At the MACE-MPA-0 (machine-learned potential) level, ZnCNi$_3$ (Pm$\bar{3}$m) (biaxially strained by +3% in the (001) plane) shows an energy relative to the unstrained cell of 19.39 meV/atom and a mean in-plane stress, positive in tension of 9.198 GPa.
According to SevenNet-0 (machine-learned potential), BaTiTe$_2$H$_2$ (Pmm2) (ε$_{biax}$ = +2.25% in the (100) plane, all other strains zero) has an energy relative to the unstrained cell of 7.748 meV/atom and a mean in-plane stress, positive in tension of 2.538 GPa.
At the PBE+D3(BJ) level, BiS$_2$ (bismuth disulfide) (C2/m) (biaxially strained by -1% in the (001) plane) shows an energy relative to the unstrained cell of 1.896 meV/atom and a mean in-plane stress, positive in tension of -1.266 GPa.
At the SevenNet-l3i5 (machine-learned potential) level, indium aluminum arsenide (InAl$_3$As$_4$) (R3m) (biaxially strained by -0.8% in the (0001) plane) shows an energy relative to the unstrained cell of 1.213 meV/atom and a mean in-plane stress, positive in tension of -0.970 GPa.
According to Stillinger-Weber (force field), HgZn$_4$Se$_4$Te (Imm2) (biaxially strained by -2.4% in the (001) plane) has an energy relative to the unstrained cell of 9.430 meV/atom and a mean in-plane stress, positive in tension of -2.528 GPa.
According to PBE, cadmium mercury zinc selenide (CdHgZn$_2$Se$_4$) (P3m1) (biaxially strained by +2% in the (11$\bar{2}$0) plane) has an energy relative to the unstrained cell of 4.990 meV/atom and a mean in-plane stress, positive in tension of 1.574 GPa.
According to EAM (force field), WMo2Pt6 (C2/m) (-2.4% uniaxial strain along [001], other dimensions held) has an energy relative to the unstrained cell of 8.517 meV/atom and a uniaxial stress, positive in tension of -7.767 GPa.
At the PBE+D3(BJ) level, 1T-SnSe2 (P-3m1) (-0.75% uniaxial strain along [1-100]) shows an energy relative to the unstrained cell of 0.406 meV/atom and a uniaxial stress, positive in tension of -0.674 GPa.
According to MACE-MPA-0 (machine-learned potential), rock-salt sodium fluoride (biaxially strained by +2% in the (001) plane) has an energy relative to the unstrained cell of 2.706 meV/atom and a mean in-plane stress, positive in tension of 1.563 GPa.
According to PET-MAD-S 1.6 (machine-learned potential), intermetallic Al$_3$GaBi$_4$ (P$\bar{4}$3m) (ε$_{biax}$ = +1% in the (001) plane, all other strains zero) has an energy relative to the unstrained cell of 1.869 meV/atom and a mean in-plane stress, positive in tension of 0.931 GPa.
At the PBEsol level, hafnium niobium oxide (Hf$_3$NbO$_8$) (Pm$\bar{3}$m) (biaxially strained by +3% in the (001) plane) shows an energy relative to the unstrained cell of 34.15 meV/atom and a mean in-plane stress, positive in tension of 17.23 GPa.
At the PBE level, Si$_6$C$_5$Ge (Cm) (ε$_{biax}$ = +2.4% in the (001) plane, all other strains zero) (remark: doubtful) shows an energy relative to the unstrained cell of 16.66 meV/atom.
According to SevenNet-0 (machine-learned potential), intermetallic CoNiAl$_2$ (P4/mmm) (biaxially strained by -2.4% in the (110) plane) has an energy relative to the unstrained cell of 5.168 meV/atom and a mean in-plane stress, positive in tension of -2.849 GPa.
At the PBEsol level, lanthanum yttrium vanadium oxide (LaYV$_2$O$_8$) (I$\bar{4}$m2) (sheared by +1.12% between the [110] and [001] axes) shows an energy relative to the unstrained cell of 0.210 meV/atom and a shear stress of 0.438 GPa.
At the MACE-MPA-0 (machine-learned potential) level, FeCr2O4 (Fd-3m) (-2% biaxial strain in the (001) plane) shows an energy relative to the unstrained cell of 5.209 meV/atom and a mean in-plane stress, positive in tension of -3.760 GPa.
According to PBE+D3(BJ), NbWS3Se (P3m1) (-2.4% biaxial strain in the (0001) plane) has an energy relative to the unstrained cell of 18.16 meV/atom and a mean in-plane stress, positive in tension of -6.645 GPa.
According to GFN1-xTB (tight binding), niobium ruthenium oxide (NbRu$_3$O$_8$) (Cmmm) (ε_[100] = -3%, uniaxial) (remark: doubtful: it relaxed to a cell whose proportions differ from the given one's by over 8%) has an energy relative to the unstrained cell of 7.228 meV/atom and a uniaxial stress, positive in tension of -8.227 GPa.
According to PET-OMat-S (machine-learned potential), 27R-silicon carbide (R3m) (ε$_{biax}$ = +1% in the (0001) plane, all other strains zero) has an energy relative to the unstrained cell of 3.751 meV/atom and a mean in-plane stress, positive in tension of 5.585 GPa.
At the PBEsol level, Ruddlesden–Popper KLaTiO$_4$ (biaxially strained by +2% in the (001) plane) shows an energy relative to the unstrained cell of 5.488 meV/atom and a mean in-plane stress, positive in tension of 3.249 GPa.
At the CHGNet 0.3.0 (machine-learned potential) level, BaAlGeH (P3m1) (ε_[0001] = -0.75%, uniaxial) shows an energy relative to the unstrained cell of 0.115 meV/atom and a uniaxial stress, positive in tension of -0.233 GPa.
At the PBE level, Sn$_2$GeSi$_3$N$_8$ (C2) (biaxially strained by +0.8% in the (001) plane) shows an energy relative to the unstrained cell of 1.747 meV/atom and a mean in-plane stress, positive in tension of 3.091 GPa.
According to PET-OMat-S (machine-learned potential), intermetallic NbRu (P4/mmm) (ε_[110] = +2.4%, uniaxial) has an energy relative to the unstrained cell of 3.932 meV/atom and a uniaxial stress, positive in tension of 3.310 GPa.
According to PET-OMat-S (machine-learned potential), ZnSnO$_3$ (zinc metastannate) (C2/m) (+4.5% [001] uniaxial strain, lateral dimensions fixed) has an energy relative to the unstrained cell of 13.34 meV/atom and a uniaxial stress, positive in tension of 7.149 GPa.
At the PET-OMAD-S (machine-learned potential) level, BaSrHf2O6 (P4/mmm) (+2% biaxial strain in the (001) plane) shows an energy relative to the unstrained cell of 12.54 meV/atom and a mean in-plane stress, positive in tension of 6.865 GPa.
At the Stillinger-Weber (force field) level, ZnHgSeTe (Pmm2) (ε$_{biax}$ = +1% in the (100) plane, all other strains zero) shows an energy relative to the unstrained cell of 2.181 meV/atom and a mean in-plane stress, positive in tension of 1.232 GPa.
According to rev-vdW-DF2, Mo$_2$SSe$_3$ (P3m1) (biaxially strained by +3% in the (0001) plane) has an energy relative to the unstrained cell of 23.10 meV/atom and a mean in-plane stress, positive in tension of 6.106 GPa.
According to PBEsol, a sheet of GeTe (germanium telluride) (-1% equibiaxial in-plane strain) has an energy relative to the unstrained cell of 2.216 meV/atom and a mean in-plane stress, positive in tension of -0.728 N/m.
At the r²SCAN level, intermetallic Li$_2$MgPb (P6$_3$/mmc) (biaxially strained by -2.4% in the (10$\bar{1}$0) plane) shows an energy relative to the unstrained cell of 5.428 meV/atom and a mean in-plane stress, positive in tension of -1.669 GPa.
At the MACE-MPA-0 (machine-learned potential) level, intermetallic Ni$_3$Au$_3$Sn$_2$ (Pm) (biaxially strained by +0.5% in the (001) plane) shows an energy relative to the unstrained cell of 0.281 meV/atom and a mean in-plane stress, positive in tension of 0.562 GPa.
At the PET-OMat-S (machine-learned potential) level, K2TaNbO6 (P4/mmm) (+3% uniaxial strain along [100]) shows an energy relative to the unstrained cell of 11.96 meV/atom and a uniaxial stress, positive in tension of 9.332 GPa.
At the r²SCAN level, Zn$_2$SiO$_4$ (zinc silicate) (I$\bar{4}$2d) (ε$_{biax}$ = +1.5% in the (001) plane, all other strains zero) shows an energy relative to the unstrained cell of 4.703 meV/atom and a mean in-plane stress, positive in tension of 4.575 GPa.
At the MACE-MPA-0 (machine-learned potential) level, CoNiGeSi (P2$_1$) (biaxially strained by +3% in the (010) plane) shows an energy relative to the unstrained cell of 15.08 meV/atom and a mean in-plane stress, positive in tension of 6.356 GPa.